Computed values

Ti5N2 in C2/c
functional: r²SCAN
ΔEf: -1.22 eV atom⁻¹

YPd5Hg2 in I4/mmm
functional: r²SCAN
ΔEf: -0.52 eV atom⁻¹

Sm4PdO7 in P-1
functional: r²SCAN
ΔEf: -3.22 eV atom⁻¹

PbLa2Si2 in Cmmm
functional: r²SCAN
ΔEf: -0.77 eV atom⁻¹